r2SCAN+rVV10 predicts that rhombohedral PtNiCl₆ (R3̄, rhombohedral) has a volume per atom of 20.1 Å^3/atom. r2SCAN+U predicts that triclinic FeCsO₃ (P1̄, triclinic) has a magnetic moment of 0.50 μB/atom. DFT (r2SCAN) predicts that orthorhombic RuYGe (Pnma, orthorhombic) has a density of 7.80 g/cc, an E_coh of 5.53 eV atom⁻¹ and a total density of states (TDOS) at EF of 0.77 per eV per atom. r2SCAN+U gives triclinic AuCoF₆ (P1̄, triclinic) a density of 5.59 g/cc and an energy relative to competing phases of 14 meV per atom. r2SCAN+U predicts that rhombohedral VCrLi₂O₄ (R3̄m, rhombohedral) has a density of 4.25 g/cc and an energy relative to competing phases of 1 meV per atom. r2SCAN+U predicts that monoclinic Cr₃Fe₂K₂O₉ (P2, monoclinic) has a density of 3.94 g/cc, an energy relative to competing phases of 34 meV per atom and a total density of states (TDOS) at EF of 0.09 per eV per atom. r2SCAN+U predicts that CrFeZnO₄ spinel (Imma, orthorhombic) has a calculated smallest direct gap of 1.60 eV. HSEsol predicts that tetragonal CuBiCs₂Cl₆ (P4mm, tetragonal) has a heat of formation of -1.41 eV atom⁻¹. DFT (r2SCAN) predicts that rhombohedral Be₂BO₃F (R32, rhombohedral) has a calculated band-gap energy of 6.94 eV. r2SCAN+rVV10 predicts that orthorhombic SnCs₃F₅ (Cmc2₁, orthorhombic) has a heat of formation of -2.82 eV atom⁻¹. the RPA on formation and cohesion (on PBEsol's orbitals) predicts that orthorhombic Ca₂PF (Pmmn, orthorhombic) has a random-phase-approximation (RPA) formation energy of -2.30 eV atom⁻¹ and a RPA atomization energy per atom of 4.04 eV atom⁻¹. r2SCAN+U+rVV10 predicts that orthorhombic MnLi₂Cl₄ (Imma, orthorhombic) has a magnetic moment of 0.00 μB/atom. r2SCAN+rVV10 gives tetragonal Th₂LaH₆ (I4/mmm, tetragonal) a shear modulus of 32 GPa and a modulus of elasticity of 86 GPa. DFT (PBE) predicts that tetragonal Ta₂TiO₆ (P4₂/mnm, tetragonal) has a heat of formation of -2.76 eV atom⁻¹. hybrid DFT (HSE06) predicts that tetragonal MgBaSiS₄ (I4̄, tetragonal) has a calculated smallest direct gap of 3.96 eV. DFT (r2SCAN) predicts that Na2MnSiSe4 (I-4) has a density of 3.48 g/cc and an E_coh of 3.50 eV atom⁻¹.